Computed values

1. trigonal Pt$_2$AgTe$_3$ in P$\bar{3}$m1, neutral Te vacancy (VTe), 36-site supercell: HSE06 (remark: doubtful: the average over energy may be far from the value at the Fermi level itself, and can even change the other way) density of states within about 0.4 eV of the Fermi level 0.164 states/eV per atom
2. Ta2Sn4Pt2PSe15 in Pm, middle pair: rVV10 density of states within about 0.4 eV of the Fermi level 0.354 states/eV per atom, interaction energy of the pair (negative for attraction) -0.171 eV
3. tetragonal CaMnRhP$_2$ in I$\bar{4}$m2, neutral Rh vacancy (VRh), 25-site supercell: HSE06 density of states within about 0.4 eV of the Fermi level 0.304 states/eV per atom
4. monoclinic Bi$_3$SeS$_3$ in P2$_1$/m: r2SCAN+D3(BJ) density of states within about 0.4 eV of the Fermi level 0.257 states/eV per atom
5. tetragonal CrPt$_5$P in P4/mmm, Sb replacing Cr (SbCr), 1 of 4 replaced: PBEsol density of states within about 0.4 eV of the Fermi level 0.638 states/eV per atom, spin polarisation near the Fermi level 59.13 %, net spin moment of the cell 10.99 μB, largest spin moment on one atom 3.191 μB
6. trigonal TaW$_4$MoN$_6$ in P3m1, As replacing N (AsN) (site 2 of 6), 1 of 24 replaced: SCAN+rVV10 density of states within about 0.4 eV of the Fermi level 0.525 states/eV per atom
7. orthorhombic CaLa$_3$Pt$_2$ in Pmc2$_1$, neutral Ca on the Pt site (CaPt) (next to 2 Ca and 5 La), 24-site supercell: r2SCAN density of states within about 0.4 eV of the Fermi level 0.925 states/eV per atom
8. Ba3Pt4Sn4 in I-43m, Sb substituting for Sn, 25% Sb: r2SCAN density of states within about 0.4 eV of the Fermi level 0.512 states/eV per atom
9. orthorhombic TiCuAl$_6$ in Cmmm: PBEsol density of states within about 0.4 eV of the Fermi level 0.363 states/eV per atom
10. monoclinic TiVW$_4$N$_6$ in Pm: rev-vdW-DF2 density of states within about 0.4 eV of the Fermi level 0.436 states/eV per atom
11. ScRu2CoGa4 in R-3m, Fe substituting for Co, 1 in 4: r2SCAN density of states within about 0.4 eV of the Fermi level 0.472 states/eV per atom
12. Pt6AgIn in P4/mmm, Mg substituting for Ag, 1 in 4: HISS density of states within about 0.4 eV of the Fermi level 0.625 states/eV per atom
13. hexagonal Nb$_2$BGe in P6$_3$/mmc, neutral Ge on the B site (GeB), 32-site supercell: PBEsol (remark: doubtful) density of states within about 0.4 eV of the Fermi level 0.447 states/eV per atom
14. cubic CrIrAl$_2$ in Fm$\bar{3}$m: HISS density of states within about 0.4 eV of the Fermi level 0.230 states/eV per atom, spin polarisation near the Fermi level 59.22 %, largest spin moment on one atom 3.594 μB
15. tetragonal CoSn$_2$ in I4/mcm, As replacing Co (AsCo), 1 of 8 replaced: HSE06 density of states within about 0.4 eV of the Fermi level 0.412 states/eV per atom
16. Ir3RhSi4 in Pm, In substituting for Si (site 3 of 4), 1 in 16: LDA density of states within about 0.4 eV of the Fermi level 0.385 states/eV per atom
17. monoclinic Hf$_4$Nb$_2$Al$_3$C$_3$ in C2/c, Zn replacing Al (ZnAl) (site 2 of 2), 1 of 6 replaced: r2SCAN density of states within about 0.4 eV of the Fermi level 0.346 states/eV per atom
18. triclinic Ta$_{10}$IrPd in P$\bar{1}$: r2SCAN density of states within about 0.4 eV of the Fermi level 0.640 states/eV per atom, shear modulus (Hill average) 82.75 GPa, Young's modulus (Hill average) 220.9 GPa, energy of mixing from Ta5Pd and Ta5Ir in the C2/m structure -2.672 meV/atom, Poisson's ratio (Hill average) 0.335, longitudinal speed of sound in a polycrystal 4.452 km/s
19. Sc4AuZnGa2 in R-3m, neutral Sc-on-Au antisite, 32-atom cell: optB88-vdW density of states within about 0.4 eV of the Fermi level 0.916 states/eV per atom
20. orthorhombic Cu$_3$AsS$_4$ in Pmn2$_1$: HISS density of states within about 0.4 eV of the Fermi level 0.000 states/eV per atom
21. monoclinic ZrCu$_9$Zn$_2$ in C2/m, neutral Zn on the Cu site (ZnCu) (site 3 of 3), 36-site supercell: PBEsol density of states within about 0.4 eV of the Fermi level 0.471 states/eV per atom
22. hexagonal NbW$_3$S$_4$Se$_4$ in P$\bar{6}$m2, neutral Se vacancy (VSe) (site 1 of 2), 36-site supercell: rev-vdW-DF2 density of states within about 0.4 eV of the Fermi level 0.275 states/eV per atom
23. orthorhombic Ba$_2$Ag$_4$SbAs$_3$ in C222, Sn replacing As (SnAs) (5-fold site), 1 of 9 replaced: N12 density of states within about 0.4 eV of the Fermi level 0.347 states/eV per atom
24. orthorhombic Ba$_4$PdAg$_3$ in Pmm2, In replacing Pd (InPd), 1 of 4 replaced: TM density of states within about 0.4 eV of the Fermi level 0.746 states/eV per atom
25. trigonal Zr$_2$NbCN$_2$ in P$\bar{3}$m1: MS-PBEl density of states within about 0.4 eV of the Fermi level 0.315 states/eV per atom
26. tetragonal Zr$_2$Ni$_2$Sn in P4$_2$/mnm: HSE06 density of states within about 0.4 eV of the Fermi level 0.384 states/eV per atom
27. tetragonal MnCoPdNi in P4$_2$/mmc, neutral Mn on the Co site (MnCo), 32-site supercell: r2SCAN density of states within about 0.4 eV of the Fermi level 0.593 states/eV per atom, spin polarisation near the Fermi level -40.78 %, net spin moment of the cell 54.01 μB, largest spin moment on one atom 3.760 μB
28. cubic Ba$_3$MgO in Pm$\bar{3}$m: HSE06 density of states within about 0.4 eV of the Fermi level 0.759 states/eV per atom
29. Y2AgCu4Ga3 in P-4m2, neutral Y vacancy, 30-atom cell: LDA density of states within about 0.4 eV of the Fermi level 0.520 states/eV per atom
30. Re1 Se8 Ta3 in Imm2, As substituting for Se (As$_{\mathrm{Se}}$) (site 3 of 4), As doping level: 6.25%: rev-vdW-DF2 (remark: doubtful: the cells may differ in a second way, such as a distortion that only some of them made, so their differences needn't come from the stated change) density of states within about 0.4 eV of the Fermi level 0.390 states/eV per atom
31. PtAl3 in Pnma: HSE12s (remark: doubtful) density of states within about 0.4 eV of the Fermi level 0.205 states/eV per atom
32. tetragonal Pd$_7$SnP$_2$Te$_2$ in I4/mmm, Cl replacing Te (ClTe), 1 of 4 replaced: PBEsol (remark: doubtful: the average over energy may be far from the value at the Fermi level itself, and can even change the other way) density of states within about 0.4 eV of the Fermi level 0.380 states/eV per atom